Simulation summary

trigonal W2CrSe4Te2 (P3m1) (-3.6% uniaxial strain along [0001], other dimensions held) was studied in LDA+U (remark: not the ground state; doubtful), where its total energy per atom referenced to zero strain equals 4.781 meV per atom and its applied uniaxial stress (σ > 0 for tension) equals -2.219 GPa. Within r²SCAN, tetragonal SrLa2Se2F4 (I4/mmm) (on the lattice of SrLa2S2F4) is found to have a lowest zone-center optical phonon frequency (negative if imaginary) of 71.08 cm-1. trigonal NaAgPtH6 (P312) was studied in GGA-PBEsol, where its ΔHf equals -0.15 eV/atom. Within WC, PbSi2CGe2 (P3m1) (+3% biaxial strain in the (11-20) plane) is found to have a volume per atom of 21.7 Å³ per atom. tetragonal Ag4SSe (P4mm) was studied in MACE-MPA-0 (machine-learned potential), where its volume per atom equals 25.3 Å³ per atom. Within MACE-MPA-0 (machine-learned potential), tetragonal CsNa4CuO2Se (P4/mmm) (remark: without LO-TO splitting) is found to have a highest optical phonon frequency at Γ of 634 cm-1. tetragonal MnNiSi4 (P4/mmm) was studied in HSE, where its bulk elastic modulus equals 187 GPa. hexagonal Ba2Zn2SiIn (P-6m2) was studied in r²SCAN, where its ΔHf equals -0.41 eV/atom. Within LDA, tetragonal ZrTiZnGa (I-4m2) is found to have an electronic density of states near the Fermi level (within about 0.2 eV) of 0.762 states/eV per atom and a Fermi velocity averaged over the Fermi surface of 3.334 10⁵ m/s. orthorhombic GdCoSi3 (Fmm2) was studied in HISS, where its volume per atom equals 15.3 Å³ per atom. trigonal Al2AsSb (P3m1) (+1% biaxial strain in the (0001) plane) was studied in HSE, where its computed E_gap equals 0.89 eV. Within MS-PBEl, VTa4NbC6 (P-3m1) is found to have an electronic density of states near the Fermi level (within about 0.4 eV) of 0.359 states/eV per atom. trigonal BaSnV2O8 (P-3m1) was studied in HSE, where its D_calc equals 4.109 g/cc, its average nearest-neighbor distance equals 1.806 angstrom, its a-axis length equals 5.572 angstrom, its lattice parameter c equals 7.302 angstrom and its mean Sn-site bond distance (CN = 6) equals 2.031 angstrom. NaBiHf2O6 (Imm2) was studied in r²SCAN (remark: without LO-TO splitting), where its highest optical phonon frequency at Γ equals 798 cm-1. Within HSE, tetragonal BaRhCoP2 (I-4m2) is found to have an electronic density of states near the Fermi level (within about 0.2 eV) of 0.389 states/eV per atom, a GH of 65.22 GPa, a Hill Young's modulus EH of 160.9 GPa, a C11 of 213.1 GPa, a C12 of 73.01 GPa and a C13 of 55.66 GPa. Within HSE, orthorhombic Y2Sc2AlN5 (Immm) is found to have a computed min. direct gap of 1.759 eV. trigonal Zr2PtS4Se2 (P3m1) was studied in rVV10 (remark: doubtful: the gap is so narrow that the bands may be inverted), where its hole eff. mass (directional harmonic avg.) equals 1.043 m_e. Within PET-OMAD-S (machine-learned potential), rhombohedral MgCd3S4 (R3m) (-4.5% biaxial strain in the (10-10) plane) (remark: without LO-TO splitting) is found to have a highest optical phonon frequency at Γ of 379 cm-1. Within N12-SX, Li6SbAs (P4/mmm) (1 + 1 superlattice) is found to have a computed E_gap of 1.11 eV. monoclinic CsRbCu2BrCl3 (Cm) was studied in r2SCAN+rVV10, where its computed min. direct gap equals 1.863 eV. Within GGA-PBEsol, tetragonal Al2SiS (I-42d) (-2% uniaxial strain along [100]) is found to have a total energy per atom referenced to zero strain of 1.455 meV per atom and an applied uniaxial stress (σ > 0 for tension) of -1.015 GPa. Within PBE0+SOC, monoclinic Ga2Se2S (Cm) (-4.5% biaxial strain in the (100) plane) is found to have a computed E_gap of 2.39 eV. Within PET-OMat-S (machine-learned potential), tetragonal Rb2PI5 (I4mm) is found to have a volume per atom of 47.6 Å³ per atom. rhombohedral CsB2NbO6 (R-3m) was studied in AM05, where its one-third of the trace of the high-frequency dielectric tensor equals 3.653, its mean long-wavelength refractive index equals 1.911 and its linear birefringence (e-ray index minus o-ray index) equals -0.333.